wurtzite AlN (P63mc), Ga_{Al}–Ge_{Al} complex, charge 0, spin 1/2, about Cs symmetry, nucleus: N with 3 Al at 1.86 to 1.89 Å and 1 Ge at 1.99 Å, 1.99 Å from the atom with the most spin by PBEsol on HSE06 geometries (remark: this charge is never the stable one) => ¹⁴N isotropic hyperfine coupling constant 68.5 MHz, axial part b of the ¹⁴N hyperfine interaction (A∥ = a_iso + 2b) 4.77 MHz, ¹⁴N quadrupole coupling constant e²qQ/h 1.52 MHz, site spin magnetisation (Voronoi-cell integration) 0.118 electrons